First-principles data

compound; space group; theory; g(E_F) [per eV per atom]
Mg5 Sn6; Immm; r²SCAN; 0.38
In1 La3 Te2; Immm; r²SCAN+rVV10; 0.30
Ca5Cu2; C2/c; r²SCAN; 0.82
Co1 P1 V1; Pnma; r²SCAN; 0.074
Co1 W1; P6₃/mmc; r²SCAN; 0.53
Co2 Ir1 Nb1; P4/mmm; r²SCAN; 0.56
Ga2 Mn1 Y6; P6̄2m; r²SCAN; 0.70
As3 Sc4 Te1; Cmmm; r²SCAN; 0.27
Au1 In3 Mg6; P2₁/m; r²SCAN; 0.35
Mn1 Ru2 V1; P4/mmm; r²SCAN; 0.49
Ca3 Pt1 Sr1; Cmmm; r²SCAN; 0.68
Ba2 Ge1 Sn4 Zn3; P4̄m2; r²SCAN; 0.26
Al2 Hf1 Ta1; P4/mmm; r²SCAN; 0.52
In2 Pd3 Pt3; Pmmm; r²SCAN; 0.81
Ti4NbS8; R-3m; r²SCAN; 0.49
As2 Ca1 Rh1; P4/nmm; r²SCAN; 0.51
Ir2 Ti3 V1; P3̄m1; r²SCAN; 0.61
Np2 Te6 Th1 Tl3; C2/m; r²SCAN+rVV10; 0.35
Cu1 Ga1 Ge2 La1; I4̄m2; r²SCAN; 0.42
Ti6TaNb2; Ibam; r²SCAN; 0.99
Cu2 Pt5 Y3; P4/mbm; r²SCAN; 0.38
MgPdAg; Cm; r²SCAN; 0.23
Rh4 Si3 Sn1; Pm; r²SCAN; 0.45
Ce2 Ge2 In1; P4/mbm; r²SCAN; 0.56